{"compound": "MgCuAl4", "space_group": "C2/m", "system": "constrained to the MgAgAl4 lattice", "method": "DFT (r2SCAN)", "softest optical mode frequency at q = 0 (negative if unstable) [cm^-1]": 39.68}
{"compound": "TiSi3C4", "space_group": "P-4m2", "method": "DFT (PBEsol)", "θ_D from elastic constants [K]": 788.7}